DFT results

## Ti3TaSi3Ge (Pmm2), (001) biaxial strain, ε = +2.4%
MACE-MPA-0 (machine-learned potential) results
V/N: 16 Å³ per atom